{"compound": "reaction Ru(Me-amd)2* + O* → Ru(CH3NC(CH2)NCH3)(Me-amd)* + OH* on Ru(10-11)", "system": "Me-amd: N,N'-dimethylacetamidinate", "method": "rev-vdW-DF2", "remark": "a lower path, on which other bonds change too, may exist", "carbon-hydrogen distance in the activated complex (bond being broken) [Å]": 1.43, "transition-state H–O distance for the bond being formed [Å]": 1.21, "TS imaginary mode frequency with a frozen slab (absolute value) [cm-1]": 1250, "net QTAIM charge on the adsorbate in the transition state [e]": -1.30, "ZPE correction to Ea,fwd [eV]": -0.15}